aluminium niobate in I4_1md, substitutional mercury impurity at the aluminum site, 1 in every 6 substituted by r2SCAN (remark: doubtful: a missing or small moment may come from starting with too little spin, or none) → average of the 6 shortest interatomic distances from the doping site 2.208 Å